We ran r2SCAN+rVV10 on Tl2PdI2Cl4 (C2/m) and found that its energy above the convex hull is 15 meV/atom, its cohesive energy Ec is 2.72 eV per atom, its crystallographic density Dx is 5.69 g cm⁻³ and its DFT+SOC formation energy is -0.760 eV per atom.
We ran DFT-HSE06 on colquiriite-type LiCaCrF6 and found that its highest Cr on-site moment magnitude within atom-centered spheres is 2.43 Bohr magnetons.